Simulation summary

Within r2SCAN+rVV10, amorphous HfO₂-Ta₂O₅ (molar ratio 75.8:24.2) (remark: a learned potential made the glass) is found to have a mean Born charge (Hf) of 5.15 e, a mean Born charge (O) of -2.46 e and a mean Born charge (Ta) of 5.75 e.
Within r2SCAN+rVV10, amorphous Ga42Ge30W20In8 oxide (remark: a learned potential made the glass) is found to have a mean Born charge (Ga) of 3.09 e, a mean Born charge (Ge) of 3.38 e, a mean Born charge (In) of 3.34 e, a mean Born charge (O) of -1.79 e and a mean Born charge (W) of 4.63 e.
amorphous TiO₂-doped TeO₂ (13 mol% TiO₂) was studied in r2SCAN+rVV10 (remark: a learned potential made the glass), where its mean Born charge (O) equals -2.32 e, its mean Born charge (Te) equals 4.50 e and its mean Born charge (Ti) equals 5.42 e.
Within r2SCAN+rVV10, amorphous Al₀.₈₉La₀.₁₁O₀.₇N₀.₅₃ (remark: a learned potential made the glass) is found to have a mean Born charge (Al) of 2.62 e, a mean Born charge (La) of 3.96 e, a mean Born charge (N) of -2.40 e and a mean Born charge (O) of -2.12 e.
amorphous Al₂O₃-SiO₂-TiO₂ (molar ratio 43.9:36:20.1) was studied in r2SCAN+rVV10 (remark: a learned potential made the glass), where its mean Born charge (Al) equals 2.87 e, its mean Born charge (O) equals -1.85 e, its mean Born charge (Si) equals 3.30 e and its mean Born charge (Ti) equals 4.05 e.
amorphous Si56Mg44 oxide was studied in r2SCAN+rVV10 (remark: a learned potential made the glass), where its mean Born charge (Mg) equals 2.05 e, its mean Born charge (O) equals -1.69 e and its mean Born charge (Si) equals 3.09 e.
Within r2SCAN+rVV10, amorphous Sn38Zn36In26 oxide (remark: a learned potential made the glass) is found to have a mean Born charge (In) of 3.34 e, a mean Born charge (O) of -2.10 e, a mean Born charge (Sn) of 4.01 e and a mean Born charge (Zn) of 2.19 e.
amorphous Se₉₄As₆ was studied in r2SCAN+rVV10 (remark: a learned potential made the glass), where its mean Born charge (As) equals 1.53 e and its mean Born charge (Se) equals -0.10 e.